Simulation summary

Si₄VW (Cmmm, no. 65); MACE-MPA-0 (machine-learned potential); ΔH_f -0.40 eV atom⁻¹
Co5CuSn2 (Pmm2); DFT-PBEsol; ΔH_f 0.07 eV atom⁻¹